First-principles data

crystal, symmetry, theory, result
MoHfO4, I41/amd, r2SCAN+U shifted to the HSE06 gap, long-wavelength limit of the optical refractive index n_∞ 2.40; electronic dielectric constant 5.74; RI at 589 nm 2.48; zero-frequency electronic birefringence Δn(0) 0.013; refractive-index anisotropy at 589 nm 0.017; Abbe number 24
SrN2H4, I41/amd, r2SCAN shifted to the HSE06 gap, long-wavelength limit of the optical refractive index n_∞ 1.61; electronic dielectric constant 2.60; RI at 589 nm 1.64; zero-frequency electronic birefringence Δn(0) 0.018; refractive-index anisotropy at 589 nm 0.018; Abbe number 36
IrYb6O12, R-3, r2SCAN shifted to the HSE06 gap, long-wavelength limit of the optical refractive index n_∞ 2.49; electronic dielectric constant 6.20; RI at 589 nm 3.14; zero-frequency electronic birefringence Δn(0) 0.065; refractive-index anisotropy at 589 nm 0.291; threshold energy for direct absorption of 1 per micrometer 1.85 eV
C4H10SeSn, P21/c, r2SCAN+rVV10 shifted to the HSE06 gap, long-wavelength limit of the optical refractive index n_∞ 1.80; electronic dielectric constant 3.23; RI at 589 nm 1.83; zero-frequency electronic birefringence Δn(0) 0.084; refractive-index anisotropy at 589 nm 0.095; Abbe number 31